Simulation summary

Within HSE06, the (110) surface of BaSrHf2O6 (I-42m) (ending in O over Hf2O2, from the bulk band edges) is found to have an ionization energy of 6.5 eV. Within r2SCAN+rVV10, Ba2NCl(10-11) surface (R-3m) (terminated by half a plane of Cl over Ba, from the bulk band edges) is found to have an ionization energy of 2.6 eV. Sr2ScSbO6(010) surface (P2_1/c) (terminated by 2 O over Sr2ScSbO2, from the bulk band edges) was studied in HSE06, where its ionization energy equals 7.6 eV. Within HSE06, a (10-11) slab of CsSmS2 (cesium samarium sulfide) (R-3m) (terminated by half a plane of Cs over S, from the bulk band edges) (remark: 4f levels left out) is found to have an ionization energy of 4.7 eV. inverse perovskite Ba3GeO(010) surface (Pnma) (terminated by half a plane of Ba over BaGe, from the bulk band edges) was studied in HSE06, where its ionization energy equals 2.2 eV. ordered Cd0.5Zn0.5Te0.5Se0.5(01-18) surface (R3m) (terminated by ZnTe over CdSe, from the bulk band edges) was studied in r2SCAN+rVV10, where its ionization energy equals 5.5 eV. Within r²SCAN, a (010) slab of CaTiO3 (calcium titanium oxide) (Cmcm) (terminated by O over Ti2O2, from the bulk band edges) is found to have an ionization energy of 6.7 eV. Within r²SCAN, a (010) slab of Sr5Zr3F22 (strontium zirconium fluoride) (P2_12_12) (terminated by F (out of 4 F) over SrZrF, 3 F (out of 4 F), 5 F, F, Sr3Zr, F, 5 F, 4 F, SrZrF, SrZrF, 4 F and 5 F, from the bulk band edges) is found to have an ionization energy of 9.1 eV.